PBE predicts that trigonal lithium metaniobate ([0001] axis strained uniaxially by -0.8%) has a computed band gap Eg of 3.52 eV. Measurements on unstrained LiNbO3 (trigonal, R3c) find a band gap of 4.0 eV.

GLLB-SC predicts that ordered Hf₀.₅Zr₀.₅O₂ (Pc, no. 7) has a computed band gap Eg of 6.81 eV.